Calculated properties

Crystal & System & Method & Remark & Result \\
\hline
formation of neutral [Sr(SO$_{4}$)(H$_{2}$O)$_{7}$] and H⁺ from the [Sr(HSO$_{4}$)(H$_{2}$O)$_{7}$]⁺ cation in water & ligand, in any protonation state: sulfate & PBE0-D3(BJ)/SMD//B3LYP-D4 with 12 explicit outer waters & the same calculation in ωB97M-V/SMD missed its lab check; the method's mean absolute error on like measurements is 2.2 log units & negative base-10 logarithm of the acid dissociation constant at 25 °C 2.4 \\
dissociation equilibrium [Sc(C$_{6}$H$_{5}$O$_{2}$)(H$_{2}$O)$_{6}$]²⁺ ⇄ H⁺ + [Sc(C$_{6}$H$_{4}$O$_{2}$)(H$_{2}$O)$_{4}$]⁺ + 2 H$_{2}$O in aqueous medium & ligand, in any protonation state: catecholate & LC-ωPBE-D3(BJ)/SMD//B3LYP-D4 with no outer waters and a literature proton hydration energy & the same calculation in ωB97M-V/SMD missed its lab check; the method's mean absolute error on like measurements is 4.1 log units & negative base-10 logarithm of the acid dissociation constant at 25 °C -3.2 \\
H⁺ release from [Bi(C$_{2}$H$_{3}$O$_{2}$)(H$_{2}$O)$_{6}$]²⁺ yielding [Bi(C$_{2}$H$_{3}$O$_{2}$)(OH)(H$_{2}$O)$_{4}$]⁺ + H$_{2}$O in water & ligand, in any protonation state: acetate & ωB97M-V/SMD//B3LYP-D4 with 12 explicit outer waters plus a DLPNO-CCSD(T) correction found without them & the same calculation in ωB97M-V/SMD missed its lab check; the method's mean absolute error on like measurements is 1.9 log units; a structure keeps a stray imaginary mode & negative base-10 logarithm of the acid dissociation constant at 25 °C 1.9 \\
the aqueous equilibrium [Ca(C2H7O7P2)(H2O)5]⁺ ⇌ [Ca(C2H6O7P2)(H2O)5] + H⁺ & ligand, in any protonation state: 1-hydroxyethane-1,1-diphosphonate & ωB97M-V/SMD//B3LYP-D4 with no outer waters and a literature proton hydration energy & this method missed its lab check; the method's mean absolute error on like measurements is 4.1 log units & negative base-10 logarithm of the acid dissociation constant at 25 °C -1.4; standard-state reaction Gibbs free energy (25 °C) -8.0 kJ/mol \\